(101) Ru3NbGe2 surface [P4/mmm], 8.6-Å-thick slab / HSE06 / DOS within ~0.2 eV of EF: 0.368 states/eV per atom
Ta (tantalum) [Im-3m], (311)-oriented surface, 6.4-Å-thick slab / vdW-DF2 / DOS within ~0.2 eV of EF: 1.283 states/eV per atom
Zr2Rh2Au [P4/mbm], (100) surface, 7.3 Å film / r²SCAN+SOC (remark: doubtful: the cells may differ in a second way, such as a distortion that only some of them made, so their differences needn't come from the stated change) / DOS within ~0.2 eV of EF: 0.684 states/eV per atom
SnVTi2, slab cut parallel to the (110) plane, ca. 12 Å thick, in the ordered crystal's own setting, outermost Sn sites occupied by Pb / LDA / DOS within ~0.2 eV of EF: 1.198 states/eV per atom / spin polarization near the Fermi level: -0.69 % / maximum atom-resolved spin moment: 0.046 μ_B
HfTiMoCu [P4mm], (110) surface, 4.6 Å film / HSE06 / DOS within ~0.2 eV of EF: 0.734 states/eV per atom
Sc2HfCu [P4/mmm], (110) surface, 8.9 Å film / r2SCAN / DOS within ~0.2 eV of EF: 1.124 states/eV per atom
(110) Ni4CoFe surface [Pmm2], 4.0-Å-thick slab / HSE06 / DOS within ~0.2 eV of EF: 0.227 states/eV per atom / maximum atom-resolved spin moment: 3.323 μ_B
(110) Al4NiPtIr2 surface [P4mm], 10.4-Å-thick slab / HSE06 / DOS within ~0.2 eV of EF: 0.362 states/eV per atom
GaZr4Si, slab cut parallel to the (101) plane, approximately 8 Å thick, indexed in the unit cell of the ordered structure / rev-vdW-DF2 / DOS within ~0.2 eV of EF: 0.937 states/eV per atom
(10-11) AlB2-type scandium diboride surface [P6/mmm], 4.3-Å-thick slab / LDA / DOS within ~0.2 eV of EF: 0.690 states/eV per atom
AlGaZn2Ca [Imm2] / mBEEF / DOS within ~0.2 eV of EF: 0.341 states/eV per atom
(110) TaHfVC3 surface [I4mm], 6.6-Å-thick slab / r2SCAN / DOS within ~0.2 eV of EF: 0.350 states/eV per atom